| compound | case | functional | remark | result |
|---|---|---|---|---|
| amorphous Si3N4 surface with 4.3 NH2 nm⁻² and 4.3 NH nm⁻² | reaction NH2* + HCOOH → O2CH* + NH3, at a gas pressure of 10 Pa, in a 1.16 nm² simulation cell | transition-state theory on r2SCAN+rVV10 | this method missed its lab check on sticking probabilities; its edge-sharing tetrahedra may be unusually reactive; one patch of a glass that a learned potential made; the slab has a lower form | kB T² d ln k/dT for the reaction from the adsorbed state at 250 °C 0.96 eV; log10 of the pre-exponential factor for the reaction from the adsorbed state in s⁻¹ at 250 °C 13.5; common logarithm of the forward reaction rate coefficient (per second, from the adsorbed state) at 250 °C 4.3; log10 of the reverse rate constant in s⁻¹ at 250 °C 5.1; log10 of the reaction probability at 250 °C -4.0 |
| amorphous SiO2 with 4.1 OH per nm² | reaction O-H* + HfCp(NMe2)3 → O-Hf(C5H5)(NMe2)2* + HNMe2 (HfCp(NMe2)3 = (cyclopentadienyl)tris(dimethylamido)hafnium) at a full inhibitor layer of trimethoxy(phenyl)silane (bound by SiPh(OMe)3 + H* → SiC8H11O2* + CH4O; 2.1 per nm²), less one molecule per cell,, 1.45 nm² cell, gas at 10 Pa | transition-state theory on HSE06-D3(BJ)//r2SCAN+rVV10 | not checked against measurements; one patch of a glass that a learned potential made; the reference layer relaxed to a lower form; the slab has a lower form; with estimated vibrations | kB T² d ln k/dT for the reaction from the adsorbed state at 250 °C 0.30 eV; common logarithm of the forward reaction rate coefficient (per second, from the adsorbed state) at 250 °C 9.0; log10 of the reverse rate constant in s⁻¹ at 250 °C 8.3; log10 of the reaction probability at 250 °C -0.1 |
| bare Ru(0001) surface | reaction Hf(MeCp)2Me(OMe) → C14H19HfO* + H* (by C-H scission; Hf(MeCp)2Me(OMe) = methoxo(methyl)bis(methylcyclopentadienyl)hafnium) at a full inhibitor layer of bis(dimethylamino)dimethylsilane (bound by SiMe2(NMe2)2 → SiC6H17N2* + ½ H2; 1.9 per nm²), less one molecule per cell,, at a gas pressure of 10 Pa, in a 1.57 nm² simulation cell | transition-state theory on optB88-vdW//r2SCAN+rVV10 | not checked against measurements; with estimated vibrations | kB T² d ln k/dT for the reaction from the adsorbed state at 250 °C 0.55 eV; common logarithm of the forward reaction rate coefficient (per second, from the adsorbed state) at 250 °C 7.8; log10 of the reverse rate constant in s⁻¹ at 250 °C 6.1; log10 of the reaction probability at 250 °C -0.1 |
| bare W(110) surface | reaction Mo(NtBu)2(NMe2)2 → Mo(NtBu)2(NMe2)* + NMe2* (Mo(NtBu)2(NMe2)2 = bis(tert-butylimido)bis(dimethylamido)molybdenum) at a full inhibitor layer of (dimethylamino)trimethylsilane (bound by SiMe3(NMe2) → SiC5H14N* + ½ H2; 2.0 per nm²), less one molecule per cell,, at a gas pressure of 10 Pa, in a 1.48 nm² simulation cell | transition-state theory on optB88-vdW//r2SCAN+rVV10 | not checked against measurements; an unconfirmed saddle; the inhibitors move aside, over an unknown barrier; with estimated vibrations | kB T² d ln k/dT for the reaction from the adsorbed state at 250 °C 0.38 eV; common logarithm of the forward reaction rate coefficient (per second, from the adsorbed state) at 250 °C 9.5; log10 of the reverse rate constant in s⁻¹ at 250 °C 9.0; lg(rf / s⁻¹) per site, reverse reaction excluded, T = 250 °C 4.1 |
| a-Al2O3 slab with 7.2 surface OH per nm² | reaction [C4H10O3P]* + Ru(tmm)(CO)3 → [C4H10O3P]Ru(tmm)(CO)2* + CO (Ru(tmm)(CO)3 = tricarbonyl(trimethylenemethane)ruthenium) at a full inhibitor layer of butylphosphonic acid (bound by BuPO3H2 + OH* → PC4H10O3* + H2O; 5.4 per nm²), at a gas pressure of 10 Pa, in a 1.11 nm² simulation cell | transition-state theory on ωB97M-V//r2SCAN+rVV10 | not checked against measurements; from a constrained structure, not a true saddle; one patch of a glass that a learned potential made; the reference layer relaxed to a lower form; the slab has a lower form; with estimated vibrations | kB T² d ln k/dT for the reaction from the adsorbed state at 250 °C 3.54 eV; common logarithm of the forward reaction rate coefficient (per second, from the adsorbed state) at 250 °C -22.1; log10 of the reaction probability at 250 °C -34.8 |
| bare Cu(111) surface | reaction Hf(MeCp)2Me(OMe) → Hf(MeCp)2(OMe)* + Me* (Hf(MeCp)2Me(OMe) = methoxo(methyl)bis(methylcyclopentadienyl)hafnium), at a gas pressure of 10 Pa, in a 1.48 nm² simulation cell | transition-state theory on optB88-vdW//r2SCAN+rVV10 | r2SCAN+rVV10 missed its lab check on sticking probabilities; from a constrained structure, not a true saddle; with estimated vibrations | kB T² d ln k/dT for the reaction from the adsorbed state at 250 °C 0.59 eV; common logarithm of the forward reaction rate coefficient (per second, from the adsorbed state) at 250 °C 5.2; log10 of the reverse rate constant in s⁻¹ at 250 °C 9.2; lg(rf / s⁻¹) per site, reverse reaction excluded, T = 250 °C 1.0 |
| a-HfO2 slab with 6.7 surface OH per nm² | reaction O-H* + HfCp2Cl2 → O-Hf(C5H5)2Cl* + HCl (HfCp2Cl2 = dichlorobis(cyclopentadienyl)hafnium) at a full inhibitor layer of (dimethylamino)trimethylsilane (bound by SiMe3(NMe2) + H* → SiC3H9* + C2H7N; 2.5 per nm²), at a gas pressure of 10 Pa, in a 1.19 nm² simulation cell | transition-state theory on HSE06-D3(BJ)//r2SCAN+rVV10 | not checked against measurements; one patch of a glass that a learned potential made; with estimated vibrations | kB T² d ln k/dT for the reaction from the adsorbed state at 250 °C 1.87 eV; common logarithm of the forward reaction rate coefficient (per second, from the adsorbed state) at 250 °C -4.6; log10 of the reaction probability at 250 °C -18.6 |
| O-terminated TiN(111) with 1 ML O on the sites of the next N layer and H on 1/3 of the O atoms | reaction OH* + EtOH → OEt* + H2O (EtOH = ethanol), at a gas pressure of 10 Pa, in a 0.93 nm² simulation cell | transition-state theory on optB88-vdW//r2SCAN+rVV10 | r2SCAN+rVV10 missed its lab check on sticking probabilities | kB T² d ln k/dT for the reaction from the adsorbed state at 250 °C 2.30 eV; common logarithm of the forward reaction rate coefficient (per second, from the adsorbed state) at 250 °C -10.0; log10 of the reverse rate constant in s⁻¹ at 250 °C -11.6; log10 of the reaction probability at 250 °C -19.6 |
| bare Mo(110) surface | reaction [CH3S]* + MoCl5 → Cl* + [CH3S]MoCl4 at a full inhibitor layer of methanethiol (bound by MeSH → CH3S* + ½ H2; 7.8 per nm²), at a gas pressure of 10 Pa, in a 1.54 nm² simulation cell | transition-state theory on r2SCAN+rVV10 | not checked against measurements; each molecule is taken to wait as the bound ion; from a constrained structure, not a true saddle; the adsorbed precursor is ionized, so this holds only at about one per cell; with estimated vibrations | kB T² d ln k/dT for the reaction from the adsorbed state at 400 °C 1.76 eV; log10 of the pre-exponential factor for the reaction from the adsorbed state in s⁻¹ at 400 °C 12.0; common logarithm of the forward reaction rate coefficient (per second, from the adsorbed state) at 400 °C -1.2 |